r²SCAN+SOC predicts that a (010)-oriented surface of Y4ZnGa3 [Imm2] (10.7 Å slab) has a density of states N(E) averaged over approximately EF ± 0.2 eV of 0.942 states/eV per atom.

r2SCAN gives the (11-20) surface of Sr2NiCuP2 [P-6m2] (7.9 Å film) a density of states N(E) averaged over approximately EF ± 0.2 eV of 0.582 states/eV per atom.

PBEsol predicts that the (10-10) surface of ScPd6Sn2 [P-62m] (6.5 Å film) (remark: doubtful) has a density of states N(E) averaged over approximately EF ± 0.2 eV of 0.367 states/eV per atom.

PBEsol predicts that a (10-11)-oriented surface of CuAl4 [R-3m] (12.1 Å slab) has a density of states N(E) averaged over approximately EF ± 0.2 eV of 0.347 states/eV per atom.

BLYP predicts that a (0001)-oriented surface of PtCu3 [P6_3/mmc] (6.3 Å slab) has a density of states N(E) averaged over approximately EF ± 0.2 eV of 0.370 states/eV per atom.

r2SCAN gives a (001)-oriented surface of Ca4IrPt [C2/c] (7.8 Å slab) a density of states N(E) averaged over approximately EF ± 0.2 eV of 0.578 states/eV per atom.

LDA predicts that a (101)-oriented surface of Co2Al3 [I4/mmm] (8.6 Å slab) has a density of states N(E) averaged over approximately EF ± 0.2 eV of 0.603 states/eV per atom, a spin polarisation of the electronic states near the Fermi level of -12.37 % and a highest spin moment of any atom of 0.788 Bohr magnetons.

r²SCAN+D3(BJ) gives a (100)-oriented surface of CaZn2AlSi [Imm2] (12.0 Å slab) a density of states N(E) averaged over approximately EF ± 0.2 eV of 0.332 states/eV per atom.

HSE06 predicts that a (110)-oriented surface of Ir3Ni [Pmmm] (8.7 Å slab) has a density of states N(E) averaged over approximately EF ± 0.2 eV of 0.749 states/eV per atom.

PBEsol predicts that Ga7Al3 [C2/m] has a density of states N(E) averaged over approximately EF ± 0.2 eV of 0.372 states/eV per atom.

r²SCAN+SOC predicts that the (0001) surface of Nb2W5 [R-3m] (19.3 Å film) has a density of states N(E) averaged over approximately EF ± 0.2 eV of 0.595 states/eV per atom.

r2SCAN predicts that a (10-10)-oriented surface of Ti3Pd4In2 [P-3m1] (7.7 Å slab) has a density of states N(E) averaged over approximately EF ± 0.2 eV of 0.782 states/eV per atom, a spin polarisation of the electronic states near the Fermi level of 2.08 % and a highest spin moment of any atom of 0.909 Bohr magnetons.

HSE06 gives the (110) surface of Y5PdIn4 [P4/mmm] (7.4 Å film) a density of states N(E) averaged over approximately EF ± 0.2 eV of 0.614 states/eV per atom.

HSE06 predicts that FePdNi3 [P-1] has a density of states N(E) averaged over approximately EF ± 0.2 eV of 0.292 states/eV per atom, a spin polarisation of the electronic states near the Fermi level of -27.73 % and a highest spin moment of any atom of 3.478 Bohr magnetons.

PBEsol predicts that a (110)-oriented surface of ScAu [Pm-3m] (14.2 Å slab) has a density of states N(E) averaged over approximately EF ± 0.2 eV of 0.901 states/eV per atom.

r2SCAN gives L21 HfPd2Al a density of states N(E) averaged over approximately EF ± 0.2 eV of 0.555 states/eV per atom and a Fermi-surface average of vF of 4.993 10⁵ m/s.